Calculated properties

* W in place of one Ta atom 0.8 Å below the Si-terminated TaSi2(10-12) surface: RPBE on rescaled rev-vdW-DF2 geometries (remark: the same calculation in rev-vdW-DF2 missed its lab check on pure metals) substitutional formation energy E_form (W supplied by solid tungsten, Ta removed to solid tantalum) 0.39 eV, impurity segregation energy, E(this site) − E(same site type 4.2 Å deep) -0.19 eV
* single F dopant replacing a host atom 3.7 Å under the Rh(100) surface: BEEF-vdW on rescaled rev-vdW-DF2 geometries (remark: the same calculation in rev-vdW-DF2 missed its lab check on pure metals) F_Rh defect formation energy with chemical potentials fixed by gas-phase HF minus ½ H2 for F and the elemental solid for Rh 3.49 eV
* Br in place of one Ti atom 4.5 Å below the Si-terminated C49-TiSi2(021) surface, axes a < c < b, Br relaxes off the site: rev-vdW-DF2 (remark: this method missed its lab check on pure metals; the real surface would probably be partly covered by its own adatoms; metastable, as a structure with a displaced host atom lies over 1 eV lower) Br_Ti defect formation energy with chemical potentials fixed by gas-phase HBr minus ½ H2 for Br and the elemental solid for Ti 6.38 eV
* Si-terminated IrSi(011) slab with one Ge atom substituted for Si in its uppermost atomic plane, axes b < a < c: rev-vdW-DF2 (remark: this method missed its lab check on pure metals) substitutional formation energy E_form (Ge supplied by solid germanium, Si removed to solid silicon) 0.26 eV, impurity segregation energy, E(this site) − E(same site type 4.5 Å deep) -0.53 eV
* Ru in place of one Co atom 4.0 Å below the ferromagnetic Co(0001) surface: rev-vdW-DF2 (remark: this method missed its lab check on pure metals) reaction energy for substituting Ru for Co, consuming solid Ru and forming ferromagnetic solid Co 0.77 eV
* single As-for-Mo substitution 0.6 Å under the terminating Si plane of Mo3Si(110), As relaxes off the site: BEEF-vdW on rescaled rev-vdW-DF2 geometries (remark: the same calculation in rev-vdW-DF2 missed its lab check on pure metals) substitutional impurity formation energy (μ_As set by gaseous AsH3 minus 3/2 H2, μ_Mo by bulk solid Mo) -0.05 eV, impurity segregation energy, E(this site) − E(same site type 4.1 Å deep) -1.16 eV
* Si-terminated tetragonal MoSi2(112) surface with one Si atom at 2.5 Å depth replaced by N: RPBE on rescaled rev-vdW-DF2 geometries (remark: the same calculation in rev-vdW-DF2 missed its lab check on pure metals; metastable, as a structure with a displaced host atom lies lower) substitutional impurity formation energy (μ_N set by gaseous NH3 minus 3/2 H2, μ_Si by bulk solid Si) 3.17 eV, impurity segregation energy, E(this site) − E(same site type 4.4 Å deep) -1.17 eV
* substitutional Si at the Ir site 0.3 Å below the Al/Ir-terminated IrAl(110) surface: RPBE on rescaled rev-vdW-DF2 geometries (remark: the same calculation in rev-vdW-DF2 missed its lab check on pure metals) substitutional formation energy E_form (Si supplied by solid silicon, Ir removed to solid iridium) 0.91 eV, impurity segregation energy, E(this site) − E(same site type 4.4 Å deep) -2.00 eV
* single In dopant replacing a host atom 4.6 Å under the Nb(110) surface: BEEF-vdW on rescaled rev-vdW-DF2 geometries (remark: the same calculation in rev-vdW-DF2 missed its lab check on pure metals) substitutional impurity formation energy (μ_In set by gaseous InH3 minus 3/2 H2, μ_Nb by bulk solid Nb) -2.06 eV
* single As dopant replacing a host atom 2.1 Å under the Ru(0001) surface: BEEF-vdW on rescaled rev-vdW-DF2 geometries (remark: the same calculation in rev-vdW-DF2 missed its lab check on pure metals) substitutional impurity formation energy (μ_As set by gaseous AsH3 minus 3/2 H2, μ_Ru by bulk solid Ru) -0.04 eV, impurity segregation energy, E(this site) − E(same site type 4.2 Å deep) -0.11 eV
* S-doped stepped Ir(211) (one dopant atom on the Ir site 2.2 Å below the surface): BEEF-vdW on rescaled rev-vdW-DF2 geometries (remark: the same calculation in rev-vdW-DF2 missed its lab check on pure metals; metastable, as the impurity lies over 1 eV lower away from the site) reaction energy for substituting S for Ir, consuming H2S(g) and releasing H2(g) and Ir(s) 2.00 eV, impurity segregation energy, E(this site) − E(same site type 4.6 Å deep) -0.56 eV
* substitutional Ge at the Ru site 0.2 Å below the Ru/Si-terminated (110) surface of CsCl-type RuSi: r2SCAN+rVV10 on rescaled rev-vdW-DF2 geometries (remark: the same calculation in rev-vdW-DF2 missed its lab check on pure metals) substitutional formation energy E_form (Ge supplied by solid germanium, Ru removed to solid ruthenium) 2.01 eV, impurity segregation energy, E(this site) − E(same site type 4.2 Å deep) -2.60 eV
* Sn in place of one Si atom 1.4 Å below the Si-terminated MnP-type RhSi(011) surface, axes b < a < c, Sn relaxes off the site: BEEF-vdW on rescaled rev-vdW-DF2 geometries (remark: the same calculation in rev-vdW-DF2 missed its lab check on pure metals) substitution energy referenced to solid α-Sn and solid Si 1.20 eV, impurity segregation energy, E(this site) − E(same site type 4.2 Å deep) -0.43 eV
* single Hf_Al defect 5.8 Å beneath the Al-terminated RuAl(100) surface: RPBE on rescaled rev-vdW-DF2 geometries (remark: the same calculation in rev-vdW-DF2 missed its lab check on pure metals) substitutional formation energy E_form (Hf supplied by solid hafnium, Al removed to solid aluminum) -0.38 eV
* Al in place of one Mo atom in the top plane of the Mo(110) surface: BEEF-vdW on rescaled rev-vdW-DF2 geometries (remark: the same calculation in rev-vdW-DF2 missed its lab check on pure metals) substitutional formation energy E_form (Al supplied by solid aluminum, Mo removed to solid molybdenum) -1.28 eV, impurity segregation energy, E(this site) − E(same site type 4.4 Å deep) -0.69 eV
* substitutional Ni at the Sc site 2.6 Å below the Al/Sc-terminated Al3Sc(111) surface: RPBE on rescaled rev-vdW-DF2 geometries (remark: the same calculation in rev-vdW-DF2 missed its lab check on pure metals) substitutional formation energy referenced to ferromagnetic solid Ni and to solid Sc 1.34 eV, impurity segregation energy, E(this site) − E(same site type 4.9 Å deep) -0.41 eV
* Al-terminated Al3Ta(110) slab with one Cu atom substituted for Al in its uppermost atomic plane: rev-vdW-DF2 (remark: this method missed its lab check on pure metals) substitutional formation energy E_form (Cu supplied by solid copper, Al removed to solid aluminum) 0.49 eV, impurity segregation energy, E(this site) − E(same site type 5.3 Å deep) 0.00 eV
* C in place of one N atom 0.8 Å below the N-terminated ε-TaN(10-11) surface: rev-vdW-DF2 (remark: this method missed its lab check on pure metals) substitution energy (C taken from gaseous CH4 minus 2 H2, N returned to gaseous NH3 minus 3/2 H2) 2.19 eV
* substitutional yttrium on an tantalum site in a-Ta36Si14N50, mean over sites: PBEsol on r2SCAN geometries (remark: not checked against measurements; a learned potential made the glass; only 1 site gave a value) site-substitution energy against elemental bulk Y and Ta -0.26 eV
* single Ni_Si defect 3.0 Å beneath the Si-terminated NiSi2(111) surface: rev-vdW-DF2 (remark: this method missed its lab check on pure metals) substitutional formation energy referenced to ferromagnetic solid Ni and to solid Si -0.22 eV, impurity segregation energy, E(this site) − E(same site type 4.6 Å deep) 0.24 eV
* single Sn dopant replacing a host atom 2.2 Å under the W(110) surface: RPBE on rescaled rev-vdW-DF2 geometries (remark: the same calculation in rev-vdW-DF2 missed its lab check on pure metals) substitution energy referenced to solid α-Sn and solid W 2.09 eV, impurity segregation energy, E(this site) − E(same site type 4.4 Å deep) 0.18 eV
* single B_Si defect 1.9 Å beneath the Si-terminated PtSi(011) surface, axes b < a < c: r2SCAN+rVV10 on rescaled rev-vdW-DF2 geometries (remark: the same calculation in rev-vdW-DF2 missed its lab check on pure metals) substitutional impurity formation energy (μ_B set by gaseous BH3 minus 3/2 H2, μ_Si by bulk solid Si) 0.31 eV, impurity segregation energy, E(this site) − E(same site type 5.1 Å deep) -0.09 eV
* substitutional gold on an titanium site in a-TiSi, mean over sites: PBEsol on r2SCAN geometries (remark: not checked against measurements; a learned potential made the glass) site-substitution energy against elemental bulk Au and Ti 1.26 eV
* single S-for-Co substitution 3.8 Å under the terminating Si plane of CoSi2(111): rev-vdW-DF2 (remark: this method missed its lab check on pure metals; the thin clean slab is slightly more stable with its upper planes slid) reaction energy for replacing one Co with S, consuming H2S(g) and forming H2(g) and ferromagnetic Co(s) 1.86 eV
* Mg in place of one Ni atom 1.7 Å below the Ni/Si-terminated NiSi(111) surface, axes b < a < c, Mg relaxes off the site: RPBE on rescaled rev-vdW-DF2 geometries (remark: the same calculation in rev-vdW-DF2 missed its lab check on pure metals; a host atom moved far off its site; metastable, as a structure with a displaced host atom lies lower) reaction energy for substituting Mg for Ni, consuming solid Mg and forming ferromagnetic solid Ni 1.70 eV, impurity segregation energy, E(this site) − E(same site type 4.0 Å deep) -0.72 eV
* N in place of one Ti atom 0.2 Å below the Si/Ti-terminated Ti5Si3(0001) surface, N relaxes off the site: RPBE on rescaled rev-vdW-DF2 geometries (remark: the same calculation in rev-vdW-DF2 missed its lab check on pure metals) substitutional impurity formation energy (μ_N set by gaseous NH3 minus 3/2 H2, μ_Ti by bulk solid Ti) -0.35 eV, impurity segregation energy, E(this site) − E(same site type 5.1 Å deep) -1.62 eV
* one Hf atom in Cu(110) (substitutional site, top surface layer): BEEF-vdW on rescaled rev-vdW-DF2 geometries (remark: the same calculation in rev-vdW-DF2 missed its lab check on pure metals) substitutional formation energy E_form (Hf supplied by solid hafnium, Cu removed to solid copper) 0.78 eV, impurity segregation energy, E(this site) − E(same site type 3.7 Å deep) 0.43 eV
* single Ga-for-Ti substitution 4.0 Å under the terminating Al plane of Al3Ti(110): r2SCAN+rVV10 on rescaled rev-vdW-DF2 geometries (remark: the same calculation in rev-vdW-DF2 missed its lab check on pure metals) substitutional impurity formation energy (μ_Ga set by gaseous GaH3 minus 3/2 H2, μ_Ti by bulk solid Ti) 0.51 eV
* substitutional Ir at the Ni site 0.2 Å below the Al/Ni-terminated NiAl(110) surface: BEEF-vdW on rescaled rev-vdW-DF2 geometries (remark: the same calculation in rev-vdW-DF2 missed its lab check on pure metals) reaction energy for substituting Ir for Ni, consuming solid Ir and forming ferromagnetic solid Ni -0.58 eV, impurity segregation energy, E(this site) − E(same site type 4.2 Å deep) -0.17 eV
* O in place of one Sc atom in the top plane of the Sc-terminated ScSi(010) surface, axes c < a < b, O relaxes off the site: r2SCAN+rVV10 on rescaled rev-vdW-DF2 geometries (remark: the same calculation in rev-vdW-DF2 missed its lab check on pure metals; run without spin, though it may be magnetic; metastable, as the impurity lies lower away from the site) reaction energy for substituting O for Sc, consuming H2O(g) and releasing H2(g) and Sc(s) 1.27 eV, impurity segregation energy, E(this site) − E(same site type 4.8 Å deep) -1.06 eV
* Si-terminated tetragonal WSi2(112) surface with one Si atom at 2.5 Å depth replaced by Ge: BEEF-vdW on rescaled rev-vdW-DF2 geometries (remark: the same calculation in rev-vdW-DF2 missed its lab check on pure metals) substitutional formation energy E_form (Ge supplied by solid germanium, Si removed to solid silicon) 0.89 eV, impurity segregation energy, E(this site) − E(same site type 4.4 Å deep) 0.13 eV
* Al-terminated θ-CuAl2(001) surface with one Al atom at 2.3 Å depth replaced by F, F relaxes off the site: RPBE on rescaled rev-vdW-DF2 geometries (remark: the same calculation in rev-vdW-DF2 missed its lab check on pure metals) F_Al defect formation energy with chemical potentials fixed by gas-phase HF minus ½ H2 for F and the elemental solid for Al 0.57 eV, impurity segregation energy, E(this site) − E(same site type 4.7 Å deep) -0.01 eV